Computed values

HfAu4Al3 (R-3m) by r²SCAN → bandwidth of hyperbolic dispersion 0.00 eV, mean ε2 over 800–2500 nm (interband only, no Drude term) 47
Ba4Hg3Tl (I4/mmm) by r²SCAN → avg. Bader vol. (Ba) 30.8 Å3, avg. Bader vol. (Hg) 41.9 Å3, avg. Bader vol. (Tl) 45.3 Å3
In6MgY5 (Immm) by r²SCAN → wavelength of the dip in reflectivity 660 nm, reflectance at the dip 53 %
Ag7Mg2Ca3 (R-3m) by r²SCAN → mean Bader charge on calcium atoms 1.37 e, mean Bader charge on magnesium atoms 1.37 e, mean Bader charge on silver atoms -0.98 e
Pd3Te8 (R-3) by r2SCAN+rVV10 → Pd 4d partial density of states at the Fermi level per eV per Pd atom 0.34, Te 5s partial density of states at the Fermi level per eV per Te atom 0.029, Te 5p partial density of states at the Fermi level per eV per Te atom 0.46
RhYP (P213) by r²SCAN → mean Bader charge on yttrium atoms 1.75 e, mean Bader charge on rhodium atoms -0.87 e, mean Bader charge on phosphorus atoms -0.88 e
Mo8V (I4/mmm) by r²SCAN → heat of formation -0.05 eV atom⁻¹
C6H2CdN2O4 (P21/c) by r2SCAN+rVV10 → electron density-of-states effective mass 9.7 m_0, effective DOS Nc (T = 300 K) 7.6e+20 cm⁻³, energy of the next conduction band above the lowest one 0.00 eV, hole mass 2.9 m_0, hole density-of-states effective mass 2.7 m_0, hole effective density of states (Nv) at room temperature 1.1e+20 cm⁻³
Al3Y2Ge (Pmm2) by r²SCAN → Y 4d partial density of states at the Fermi level per eV per Y atom 0.62, Al 3p partial density of states at the Fermi level per eV per Al atom 0.21, Ge 4s partial density of states at the Fermi level per eV per Ge atom 0.012, Ge 4p partial density of states at the Fermi level per eV per Ge atom 0.11
Li2PaNpN4 (I-4m2) by r²SCAN → energy separation to the next valence band of the same spin 0.24 eV
Ag4TeO5 (I4/m) by r²SCAN → K/μ 2.77, longitudinal wave velocity 4.22 km/s, sound velocity vT (shear mode) 2.08 km/s, average sound velocity 2.34 km/s, ΘD 290 K, amorphous limit of the lattice thermal conductivity 0.81 W/(m·K)
MgPd5P (P4/mmm) by r²SCAN → resistivity–mean free path product along the worst axis 22.3 ×10⁻¹⁶ Ω m²
Ga3AuSc3 (Imm2) by r²SCAN → DOS at EF with SOC 0.54 per eV per atom
Pt6CrTa (P4/mmm) by r²SCAN → tantalum electric field gradient (Vzz) -3.36 ×10²¹ V/m², EFG asymmetry (Ta) 0.00, Ta quadrupolar coupling magnitude 258 MHz, highest Ta NQR frequency 55.2 MHz, chromium electric field gradient (Vzz) -2.24 ×10²¹ V/m², EFG asymmetry (Cr) 0.00
vanadyl molybdate (VMoO5) (P4/n) by r2SCAN+U+rVV10 → vanadium electric field gradient (Vzz) 6.85 ×10²¹ V/m², EFG asymmetry (V) 0.00, V quadrupolar coupling magnitude 8.61 MHz, highest V NQR frequency 1.85 MHz, molybdenum electric field gradient (Vzz) 3.63 ×10²¹ V/m², EFG asymmetry (Mo) 0.00
C6H15N3O9 (P21) by r2SCAN+rVV10 → heat of formation -0.62 eV atom⁻¹